Computed values

Crystal	Method	Remark	Electron barrier [eV]	Hole barrier [eV]
c-BN(001)–HfH2 interface	r²SCAN with HSE06 band edges	this method failed its lab check	3.09	2.69
I4/mmm TiH2(112) on Pnma GeSe(100)	r²SCAN+rVV10 with HSE06 band edges	this method failed a lab check: a barrier's change between two metals on one substrate	0.18	1.16